Computed values

crystal	method	remark	standard electrode potential relative to the standard hydrogen electrode (SHE) [V]
aqueous half-reaction [VOCl2(OH)(H2O)2] + e⁻ ⇌ [VOCl2(OH)(H2O)]⁻ + H2O	r2SCAN-D4/SMD//B3LYP-D4 with 12 explicit outer waters	the method's mean absolute error on like measurements is 0.30 V; a species may have a lower form	0.52